Calculations on hexagonal Sn2InCo3 in P6/mmm with r2SCAN meta-GGA yield an elastic constant C11 of 197 GPa, an elastic constant C12 of 80.4 GPa, an elastic constant C13 of 51.7 GPa, an elastic constant C33 of 228 GPa and an elastic constant C44 of 63.9 GPa.
Calculations on Fe2RhAl3 in P4/mmm with r2SCAN meta-GGA yield a Fe–Al nearest-neighbor distance of 2.55 Å and a Rh–Al nearest-neighbor distance of 2.56 Å.